Calculated properties

## Zr3In on a GaN(10-10) substrate
r2SCAN with HSE06 band edges results
remark: this method failed its lab check
φ_Bn: 0.19 eV
φ_Bp: 2.96 eV

## monolayer WTeSe stacked on monolayer PdSe2
r2SCAN+rVV10 with HSE06 band edges results
remark: this method failed a lab check: barrier for holes
band offset VBM(PdSe2) − VBM(WTeSe): -0.516 eV